Q: What does PBE0-D3(BJ)/SMD//B3LYP-D4 give for bond-breaking attack by aqueous H2O2, whose O–O bond stays intact, on the Al–O bond of the Al-silicate model cluster Al(OH)2(H2O)–OSi(OH)3 (with 3 extra explicit water molecules and 1 M etchant, route where the new group first attaches to the metal) (remark: this method missed its lab check; includes the metal's uptake of water; the metal may hold too few waters; forms with a further bridge, which can be much lower, were left out)?
A: The complexation free energy at 25 °C (reactant complex minus separated reactants) is -18.7 kJ mol⁻¹, the G_rel of the 1st TS (forming Al–O bond, 25 °C, zero at separated reactants) is -1.8 kJ mol⁻¹, the G(first intermediate) − G(separated reactants) at 25 °C (intermediate with the bond intact and a new non-water group on the metal) is 1.1 kJ mol⁻¹, the G_rel of the 2nd TS (H transfer, 25 °C, reference: reactants at infinite separation) is 4.6 kJ mol⁻¹, the ΔG(IM2) relative to isolated reactants (bond unbroken, new metal-bound group other than H₂O, T = 25 °C) is 4.5 kJ mol⁻¹ and the Gibbs free energy change at 25 °C from the isolated reactants to the third transition state (transfer of hydrogen) is 33.7 kJ mol⁻¹.

Q: What does r²SCAN+rVV10//rev-vdW-DF2 give for the IrCl(CO)* → IrCl* + CO* reaction on silicon-terminated IrSi(011) (axes b < a < c) (remark: this method puts whole depositions too far uphill)?
A: The reaction energy at infinite separation of the adsorbed species is 0.70 eV.

Q: What does r²SCAN+rVV10 give for lutetium-doped zinc blende AlN, 50 at.% on the cation sublattice (stress-free, Al24Lu24N48 SQS supercell, one configuration) (remark: not checked against measurements)?
A: The energy above the wurtzite phase is 145.4 meV per formula unit.

Q: What does PBEsol ΔSCF on r²SCAN+rVV10 geometries give for a C atom (bonded to 3 H and O) of intact adsorbed SiMe3(OMe) on dehydrated amorphous SiO2 with strained, exposed Si sites and 1.4 free OH/nm² (surface coverage 0.69 nm⁻²) (remark: its lab check passed, but had no case like this; one small patch, and a learned potential made the glass; the surface is metastable, as it has a lower form)?
A: The C 1s core-level binding energy (CLBE, from the surface's pre-adsorption vacuum level, aligned to one measured peak) is 293.05 eV.